{"compound": "NiFI", "system": "sheet", "method": "DFT (PBEsol)", "lowest q = 0 optical phonon frequency ν_opt (minus sign if imaginary) [1/cm]": 114.3}
{"compound": "wurtzite gallium(III) arsenide", "space_group": "P6_3mc, #186", "method": "PET-OMAD-S (machine-learned potential)", "lowest q = 0 optical phonon frequency ν_opt (minus sign if imaginary) [1/cm]": 51.49}
{"compound": "ZnSiN2", "space_group": "P3m1", "system": "+2% biaxial strain in the (11-20) plane", "method": "PET-MAD-S 1.6 (machine-learned potential)", "lowest q = 0 optical phonon frequency ν_opt (minus sign if imaginary) [1/cm]": 178.5}
{"compound": "Fe14CoNi", "space_group": "Cmmm, #65", "method": "SevenNet-0 (machine-learned potential)", "lowest q = 0 optical phonon frequency ν_opt (minus sign if imaginary) [1/cm]": 57.40}